{"compound": "Nb at a Σ = 19 (116)[1-10] symmetric tilt GB in body-centred cubic Mo", "system": "areal solute density 1/0.61 nm⁻²", "method": "RPBE", "remark": "only its sign in r2SCAN was checked against measurements", "Rice-Wang change in the work of separation per solute atom (negative if embrittling) (solute at its most stable site on either fracture surface) [eV]": 0.27}
{"compound": "Ru(0001)/β-Si₃N₄(0001) CSL heterointerface containing P", "system": "1 solute per 1.58 nm², 25:3 surface unit cell match, twist angle 30°, Si₃N₄ strain 2.6% and 2.6%", "method": "r2SCAN", "remark": "this method missed its lab check; an idealized interface, with no sites tried inside the Si3N4", "Rice-Wang change in the work of separation per solute atom (negative if embrittling) (solute on the Ru fracture surface) [eV]": -0.65, "change in the work of separation per area (solute on the Ru fracture surface) [J/m²]": -0.07}
{"compound": "Cl substituting for Co at the coincidence interface of Si-terminated CoSi2(111) with β-Si3N4(0001)", "system": "1 solute per 0.49 nm², 4:1 surface unit cell match, twist angle 0°, Si₃N₄ strain -1.2% and -1.2%", "method": "r2SCAN", "remark": "this method missed its lab check; an idealized interface, with no sites tried inside the Si3N4; may not be fully relaxed; the fracture surfaces are metastable; includes a transfer of charge that parted faces wouldn't have", "Rice-Wang change in the work of separation per solute atom (negative if embrittling) (solute on the Si3N4 fracture surface) [eV]": -2.08, "change in the work of separation per area (solute on the Si3N4 fracture surface) [J/m²]": -0.68}
{"compound": "Ru substituting for Ir at the Σ3 (112)[1-10] symmetric tilt grain boundary in CsCl-type IrAl", "system": "one solute atom per 0.88 nm²", "method": "PBEsol", "remark": "not checked against measurements", "Rice-Wang change in the work of separation per solute atom (negative if embrittling) (solute at its most stable site on either fracture surface) [eV]": 0.37}
{"compound": "F sitting interstitially at the (101) twin boundary in TiSi₂ (C54 structure)", "system": "boundary solute density of one atom per 0.80 nm², a, b and c assigned from shortest to longest axis", "method": "r2SCAN", "remark": "not checked against measurements; the host has moments that may be an artifact", "Rice-Wang change in the work of separation per solute atom (negative if embrittling) (solute left where the cleavage finds it) [eV]": -3.86, "change in the work of separation per area (solute left where the cleavage finds it) [J/m²]": -0.77, "free-surface segregation energy from an interstitial site in bulk TiSi2 (negative if bound) (solute left where the cleavage finds it) [eV]": -4.19}
{"compound": "interstitial F at the (211) twin boundary in θ-CuAl2", "system": "areal solute density 1/0.74 nm⁻²", "method": "RPBE", "remark": "not checked against measurements", "Rice-Wang change in the work of separation per solute atom (negative if embrittling) (solute at its most stable site on either fracture surface) [eV]": -1.16}
{"compound": "substitutional W on the Al site at the Σ3 (111)[1-10] symmetric tilt grain boundary of CsCl-type RuAl", "system": "areal solute density 1/0.62 nm⁻²", "method": "r2SCAN", "remark": "not checked against measurements; the fracture surfaces are metastable", "Rice-Wang change in the work of separation per solute atom (negative if embrittling) (solute at its most stable site on either fracture surface) [eV]": -0.60, "change in the work of separation per area (solute at its most stable site on either fracture surface) [J/m²]": -0.16, "free-surface segregation energy from a substitutional site in bulk RuAl (negative if bound) (solute at its most stable site on either fracture surface) [eV]": 0.09}
{"compound": "S at the fcc Cu Σ7(111) twist grain boundary", "system": "areal solute density 1/1.16 nm⁻²", "method": "RPBE", "remark": "only its sign in r2SCAN was checked against measurements", "Rice-Wang change in the work of separation per solute atom (negative if embrittling) (solute at its most stable site on either fracture surface) [eV]": -1.56}